Calculated properties

formula  symmetry  system  method  remark  E_form [eV]
barium lead zirconium oxide (BaPbZr2O6)  Amm2, #38  neutral Pb_i, relative to the pure elements, supercell of 30 atoms  SevenNet-0 (machine-learned potential)  -  4.35
ZrSnS2Se2  -  neutral S-on-Se antisite in a sheet, 36-atom cell, from the pure elements  DFT (r2SCAN)  doubtful: it includes the strain energy of another functional's geometry  -0.21
Ru-Rh-Al compound RuRhAl  I4mm, #107  neutral Rh_Ru, relative to the pure elements, supercell of 27 atoms  DFT (PBE)  -  -0.67
Ga4As3N  P-43m, #215  neutral As_Ga, relative to the pure elements, supercell of 32 atoms  AM05  doubtful: it includes the strain energy of another functional's geometry  0.97
Si4C3Ge  P-4m2, #115  neutral Si_Ge, relative to the pure elements, supercell of 32 atoms  DFT (PBEsol)  -  -0.22
TiLiPO5  Pnma, #62  neutral V_Li, relative to the pure elements, supercell of 32 atoms  MACE-MPA-0 (machine-learned potential)  -  3.87
ordered Ga0.5Al0.5N  Cm, #8  neutral Al_Ga (site 1 of 3), relative to the pure elements, supercell of 48 atoms  r2SCAN+D3(BJ)-ATM  -  -1.95
Cd3SSeTe  P3m1, #156  neutral Te_S (site 2 of 2), relative to the pure elements, supercell of 36 atoms  MACE-MPA-0+D3(BJ) (machine-learned potential)  -  0.53
Ta-W-Mo compound TaW5Mo2  Pm, #6  neutral V_W (next to 1 Mo, 1 Ta and 6 W), relative to the pure elements, supercell of 32 atoms  DFT (PBEsol)  -  3.99
sodium iron arsenide (NaFeAs)  P4/nmm, #129  neutral H_i, relative to the pure elements, supercell of 24 atoms  DFT (PBEsol)  -  0.28
ordered Sn0.25Si0.25Ge0.5SSe  Pm, #6  neutral V_S (next to 1 Ge and 2 Si), relative to the pure elements, supercell of 24 atoms  r2SCAN+rVV10  doubtful: it includes the strain energy of another functional's geometry  1.34
B2 ruthenium monosilicide  -  neutral V_Ru, 32-atom simulation cell, Si-rich chemical potentials  WC  doubtful: it includes the strain energy of another functional's geometry  0.82
inverse spinel magnesium gallate  Imma, #74  neutral V_Mg, relative to the pure elements, supercell of 28 atoms  DFT (PBEsol)  -  8.99
WMoSSe3  P3m1  neutral S-on-Se antisite (site 3 of 3), 24-atom cell, from the pure elements  PET-OMat-S (machine-learned potential)  doubtful: it includes the strain energy of another functional's geometry  -0.36
ordered In0.5Sc0.5N  Cm, #8  neutral V_Sc (site 2 of 3), relative to the pure elements, supercell of 36 atoms  r2SCAN+D3(BJ)-ATM  doubtful: it includes the strain energy of another functional's geometry  10.53
magnesium zinc oxide (MgZn2O3)  P21, #4  neutral V_Zn (site 2 of 2), relative to the pure elements, supercell of 24 atoms  DFT (PBE)  -  5.45